Within HSE06-D3(BJ)//r2SCAN+rVV10 with a ωB97M-V cluster correction, the etch step (*O)3Si(OH) + H3PO4(g) → (*O)2Si(OH)(OPO(OH)2) + *OH (H3PO4 breaking the Si-O back bond) on OH-terminated amorphous SiO2 (4.1 OH nm⁻²) (reacting Si initially has O nearest neighbors at 1.59, 1.62, 1.64 and 1.65 Å and loses its bond to the one at 1.65 Å, 1.45 nm² cell) (remark: r2SCAN+rVV10 missed its lab check on barriers; a higher saddle may lie on the way; one patch of a glass that a learned potential made; one site of one small amorphous model; the surface is metastable, as it has a lower form) is found to have an activation barrier (from the adsorbed state) of 1.12 eV, a transition-state energy (relative to the separated reactants) of -0.33 eV and a reverse barrier of 1.00 eV.

Within LAK on r2SCAN geometries, an O atom (bonded to 2 Ga; to 3 Ga without the defect; 2.38 Å from the defect) at an O vacancy (charge 0; the missing O was bonded to 1 In and 2 Ga; nearest metals In at 1.6 Å, Ga at 1.6 Å, Ga at 2.5 Å, Ga at 3.3 Å and Ga at 3.6 Å) in amorphous InGaZnO4 with a low mass density of 4.75 g cm⁻³ (remark: such values missed their lab check; a learned potential made the glass; includes a lasting rearrangement of the glass) is found to have a quadrupole coupling C_Q of ¹⁷O of 4.56 MHz.